[r²SCAN] tetragonal Pd2CrSe4 [P4122]: heat of formation = -0.49 eV per atom
[r²SCAN] cubic InGa2Sn3 [Pn-3m]: absorption cross section per particle volume (C_abs/V) for a small sphere immersed in water, 400 to 700 nm = 9.7 μm²/μm³, absorption cross section per particle volume (C_abs/V) for a small sphere immersed in water, 700 to 1350 nm = 1.9 μm²/μm³
[r²SCAN] monoclinic Ca2MnRh2 [C2/c]: 3d-projected local density of states at the Fermi level per eV per calcium atom = 0.20, 3d-projected local density of states at the Fermi level per eV per manganese atom = 0.22, 4d-projected local density of states at the Fermi level per eV per rhodium atom = 0.39
[r²SCAN] Na2AgYF6 [P21/c]: occupation n_4d per Ag atom = 9.9, centroid of the occupied Ag 4d PDOS (E_VBM = 0) = -0.97 eV, occupation n_4d per Y atom = 1.0, centroid of the occupied Y 4d PDOS (E_VBM = 0) = -4.16 eV, occupation n_2p per F atom = 5.7, centroid of the occupied F 2p PDOS (E_VBM = 0) = -3.55 eV
[r²SCAN] BaY2Mg3 [P4/mmm]: CIE L* = 77, CIE 1976 a* coordinate = 0.00, CIELAB yellow-blue coordinate b* = -2, C* (CIELAB color) = 2
[r²SCAN] orthorhombic Sc3IrAg [Cmcm]: net magnetic moment μ = 0.25 μ_B/atom
[r²SCAN+rVV10] SrAuNpTe3 [Cmcm]: effective mass of holes in the b direction = 0.47 m₀, c-axis hole mass m_h,c = 1.1 m₀, hole effective mass along a = 1.2 m₀
[r²SCAN] orthorhombic Pu2P3N7 [P21212]: net magnetic moment μ = 0.83 μ_B/atom
[r²SCAN+U shifted to the HSE06 gap] BaSrNiWO6 [F-43m]: long-wavelength limit of the optical refractive index n_∞ = 2.15, optical dielectric constant = 4.61, real refractive index (589 nm) = 2.21, Abbe value = 25, direct absorption onset at α = 1 μm⁻¹ = 4.67 eV, calculated onset energy in excess of the band gap E_g = 0.13 eV
[r²SCAN] Ir5In2Sn5 [I4mm]: 5d-projected local density of states at the Fermi level per eV per iridium atom = 0.67, 5s-projected local density of states at the Fermi level per eV per indium atom = 0.062, 5p-projected local density of states at the Fermi level per eV per indium atom = 0.27, 5s-projected local density of states at the Fermi level per eV per tin atom = 0.069, 5p-projected local density of states at the Fermi level per eV per tin atom = 0.32
[r²SCAN] rhombohedral Ba2EuV2O8 [R-3m]: effective mass of electrons in the (001) plane = 2.1 m₀, conduction-band effective mass along c = 2.1 m₀
[r²SCAN] Mg4PtAg [C2/m]: Ag-site V_zz = -1.30 ×10²¹ V/m², asymmetry parameter of the electric field gradient at Ag = 0.48